First-principles data

- CSi7 in I-42m: PBEsol elastic constant C33 186.3 GPa, elastic constant C44 90.38 GPa, Poisson's ratio (Hill average) 0.232, Vickers hardness (empirical estimate) 11.23 GPa, longitudinal speed of sound in a polycrystal 9.163 km/s, transverse speed of sound in a polycrystal 5.414 km/s
- Al3In3PAs5 in P3m1: r2SCAN elastic constant C33 136.3 GPa, elastic constant C44 31.62 GPa, Poisson's ratio (Hill average) 0.273, Vickers hardness (empirical estimate) 5.495 GPa, longitudinal speed of sound in a polycrystal 5.050 km/s, transverse speed of sound in a polycrystal 2.820 km/s
- Mo3WN4 in P-6m2: PBEsol elastic constant C33 801.3 GPa, elastic constant C44 243.7 GPa
- SnSi3 in P-4m2: LAK elastic constant C33 137.9 GPa, elastic constant C44 66.91 GPa